Calculated properties

Crystal & System & Method & Remark & Result \\
\hline
gaseous Ge(GeH3)Cl3 & name: trichloro(germyl)germane & r²SCAN-D4//ωB97X-D3(BJ) & this method's mean absolute error is over its lab check's limit & vertical IP 10.18 eV \\
gaseous InH2(OEt) & name: ethoxodihydridoindium & B2GP-PLYP-D3(BJ)//ωB97X-D3(BJ) & not checked against measurements & vertical IP 9.54 eV; adiabatic ionisation potential (AIP) 8.71 eV; electron affinity (vertical) 0.08 eV; AEA 0.65 eV; vertical detachment energy of the anion 1.50 eV \\
gaseous CClI & name: chloroiodomethylene & PBE0-D3(BJ)//ωB97X-D3(BJ) & - & vertical IP 9.13 eV; adiabatic ionisation potential (AIP) 8.41 eV \\
gaseous MoO2Br & name: bromodioxomolybdenum & B2GP-PLYP-D3(BJ)//ωB97X-D3(BJ) & not checked against measurements & vertical IP 9.10 eV; adiabatic ionisation potential (AIP) 8.91 eV; electron affinity (vertical) 1.92 eV \\
gaseous BHI2 & name: diiodoborane & ωB97M-V//ωB97X-D3(BJ) & - & vertical IP 9.57 eV \\
gaseous GeCl(OMe) & name: chloro(methoxo)germanium & ωB97M-V//ωB97X-D3(BJ) & not checked against measurements & vertical IP 10.34 eV; adiabatic ionisation potential (AIP) 9.69 eV; electron affinity (vertical) 0.39 eV; AEA 0.77 eV; vertical detachment energy of the anion 1.17 eV \\
gaseous BiOF & name: fluorooxobismuth & CCSD(T)//ωB97X-D3(BJ) & not checked against measurements & vertical IP 10.54 eV; adiabatic ionisation potential (AIP) 10.07 eV; electron affinity (vertical) 1.43 eV; AEA 1.70 eV; vertical detachment energy of the anion 1.71 eV \\
gaseous WCl2Br3 & name: tribromodichlorotungsten & ωB97M-V//ωB97X-D3(BJ) & not checked against measurements; far from the other functionals & vertical IP 8.77 eV; adiabatic ionisation potential (AIP) 8.59 eV; AEA 3.71 eV; vertical detachment energy of the anion 3.85 eV \\
gaseous Rh(OMe)2 & name: dimethoxorhodium & CCSD(T)//ωB97X-D3(BJ) & not checked against measurements & vertical IP 8.62 eV; adiabatic ionization energy (rearranged cation) 6.93 eV; electron affinity (vertical) 1.05 eV; AEA with rearrangement upon electron attachment 1.72 eV; VDE of the anion after isomerisation 2.29 eV \\
gaseous BCl(NH2)2 & name: diaminochloroborane & r²SCAN-D4//ωB97X-D3(BJ) & this method's mean absolute error is over its lab check's limit & vertical IP 9.44 eV \\
gaseous InOCl & name: chlorooxoindium & PBE0-D3(BJ)//ωB97X-D3(BJ) & not checked against measurements & vertical IP 9.51 eV; adiabatic ionisation potential (AIP) 9.29 eV; electron affinity (vertical) 1.04 eV; AEA 2.12 eV; vertical detachment energy of the anion 3.12 eV \\
gaseous LaCl2(SMe) & name: dichloro(methanethiolato)lanthanum & PBE0-D3(BJ)//ωB97X-D3(BJ) & not checked against measurements & vertical IP 9.11 eV; adiabatic ionization energy (rearranged cation) 8.22 eV; electron affinity (vertical) 1.21 eV; AEA 1.29 eV; vertical detachment energy of the anion 1.40 eV \\
gaseous Mn(OAc)2 & name: bis(acetato)manganese & PBE0-D3(BJ)//ωB97X-D3(BJ) & not checked against measurements & vertical IP 9.38 eV; adiabatic ionisation potential (AIP) 7.88 eV \\
gaseous SnH2(NH3) & name: amminedihydridotin & r²SCAN-D4//ωB97X-D3(BJ) & not checked against measurements & vertical IP 7.65 eV; adiabatic ionisation potential (AIP) 7.23 eV; adiabatic EA with the anion optimized to a complex of weakly interacting fragments 0.68 eV; vertical detachment energy (VDE) of the anion as a loosely bound fragment complex 1.54 eV \\
gaseous PbO2 & name: lead dioxide & r²SCAN-D4//ωB97X-D3(BJ) & not checked against measurements & vertical IP 10.32 eV; adiabatic ionization energy (rearranged cation) 7.29 eV; electron affinity (vertical) 1.01 eV; AEA 2.29 eV; vertical detachment energy of the anion 2.87 eV \\
gaseous SiPhF2 & name: difluoro(phenyl)silicon & B2GP-PLYP-D3(BJ)//ωB97X-D3(BJ) & not checked against measurements & vertical IP 8.31 eV; adiabatic ionisation potential (AIP) 7.03 eV; electron affinity (vertical) 1.12 eV; AEA 1.79 eV; vertical detachment energy of the anion 2.52 eV \\